RhSi (rhodium monosilicide) in Pnma, No. 62, N at a vacancy trap on the Rh sublattice, N with 3 Si and 1 Rh neighbors by RPBE on rescaled r2SCAN geometries (remark: not checked against measurements) -> binding energy of interstitial nitrogen to the vacancy excluding ZPE (positive for attraction) 1.98 eV, zero-point-corrected vacancy binding energy E_bind of interstitial N (ZPE from r2SCAN, positive when binding is favorable) 1.99 eV
Ir (iridium) in Fm3̄m, No. 225, vacancy-trapped nitrogen, N at a site neighboring 3 Ir by r2SCAN+rVV10 on rescaled r2SCAN geometries (remark: not checked against measurements) -> binding energy of interstitial nitrogen to the vacancy excluding ZPE (positive for attraction) 0.92 eV, zero-point-corrected vacancy binding energy E_bind of interstitial N (ZPE from r2SCAN, positive when binding is favorable) 0.97 eV
CuAl₂ (copper dialuminide) in I4/mcm, No. 140, N at a vacancy trap on the Cu sublattice, N at a site neighboring 4 Al by r2SCAN (remark: not checked against measurements) -> binding energy of interstitial nitrogen to the vacancy excluding ZPE (positive for attraction) 0.25 eV, E_bind(N_i–vacancy) incl. ZPE (attraction positive) 0.25 eV
OsAl in Pm-3m, N trapped at a vacancy of Al, N next to 2 Al and 3 Os, one Os atom moved from its own site to a site of Al by PBEsol on rescaled r2SCAN geometries (remark: not checked against measurements; the lone vacancy reconstructs, with one Os atom moved from its own site to a site of Al) -> binding energy of interstitial nitrogen to the vacancy excluding ZPE (positive for attraction) 0.74 eV, zero-point-corrected vacancy binding energy E_bind of interstitial N (ZPE from r2SCAN, positive when binding is favorable) 0.73 eV
TiSi (titanium monosilicide) in Pnma, No. 62, N at a vacancy trap on the Si sublattice, N at a site neighboring 5 Ti by r2SCAN+rVV10 on rescaled r2SCAN geometries (remark: not checked against measurements) -> binding energy of interstitial nitrogen to the vacancy excluding ZPE (positive for attraction) 2.71 eV, zero-point-corrected vacancy binding energy E_bind of interstitial N (ZPE from r2SCAN, positive when binding is favorable) 2.71 eV
NiAl (nickel monoaluminide) in Pm3̄m, No. 221, N at a vacancy trap on the Ni sublattice, N with 1 Ni and 4 Al neighbors by RPBE on rescaled r2SCAN geometries (remark: not checked against measurements) -> binding energy of interstitial nitrogen to the vacancy excluding ZPE (positive for attraction) 0.96 eV, zero-point-corrected vacancy binding energy E_bind of interstitial N (ZPE from r2SCAN, positive when binding is favorable) 0.96 eV
RhAl (rhodium aluminide) in Pm3̄m, No. 221, N at a vacancy trap on the Al sublattice, 4 Al and 1 Rh neighbouring N, after migration of one Rh from its own sublattice to that of Al by RPBE on rescaled r2SCAN geometries (remark: not checked against measurements) -> binding energy of interstitial nitrogen to the vacancy excluding ZPE (positive for attraction) 0.13 eV, zero-point-corrected vacancy binding energy E_bind of interstitial N (ZPE from r2SCAN, positive when binding is favorable) 0.13 eV
Al₃Ru₂ in I4/mmm, No. 139, N at a vacancy trap on the Ru sublattice, N at a site neighboring 5 Al by r2SCAN (remark: not checked against measurements) -> binding energy of interstitial nitrogen to the vacancy excluding ZPE (positive for attraction) 1.11 eV, E_bind(N_i–vacancy) incl. ZPE (attraction positive) 1.12 eV